When BaMg2Sb2 (P-3m1) is calculated with DFT-r2SCAN (remark: doubtful: it includes the strain energy of another functional's geometry), the ΔHf is -0.95 eV/atom.
We ran PET-OMat-S (machine-learned potential) on ZrTaN2 (P-6m2) and found that its lowest zone-center optical phonon frequency (negative if imaginary) is 142.9 1/cm.